Calculated properties

Compound  Symmetry  Case  observed  Method  Result
Ni2CuC2  R-3m  -  -  r2SCAN+rVV10  ρ 7.26 g cm⁻³; E_compound − E_competing phases 138 meV atom⁻¹; E_coh per atom 5.74 eV per atom; density of states at the Fermi energy 0.57 per eV per atom
GeS₂  I-4, tetragonal  -  GeS2 (orthorhombic, Fdd2): density = 2.94 g/cm³ (single crystal); GeS2 (phase not stated): cohesive energy = 3.63 eV per atom (heats of formation)  r2SCAN+rVV10  ρ 2.29 g cm⁻³; E_compound − E_competing phases 47 meV atom⁻¹; E_coh per atom 3.76 eV per atom
Sc2InTe5  C2/m  no spin  -  r2SCAN+rVV10  ρ 5.64 g cm⁻³; E_coh per atom 3.91 eV per atom; density of states at the Fermi energy 0.176 per eV per atom
IrAlO₃  R3m, rhombohedral  -  -  r2SCAN  net spin moment 0.00 Bohr magnetons per atom
MnNa₃O₄  Pmn2₁, orthorhombic  -  -  r2SCAN+U  ΔH_f -1.77 eV per atom
Bi₂Se₃  P2₁/c, monoclinic  -  Bi2Se3 (tetradymite type, R-3m): band gap = 0.28 eV  r2SCAN+rVV10  calculated smallest direct band-gap energy E_g,dir 0.96 eV
BeAl2S4  Pc  -  -  r2SCANh  calculated bandgap 4.63 eV
GaBiS₃  Ama2, orthorhombic  -  -  the learned potential PET-MAD, at its own relaxed structure and not DFT's  V_0 (MLIP-relaxed structure) 23.59 Å^3/atom; MLFF-predicted E_form after MLFF relaxation -0.593 eV per atom; formation energy with respect to competing phases, with relaxations and energies from the same ML interatomic potential 28 meV atom⁻¹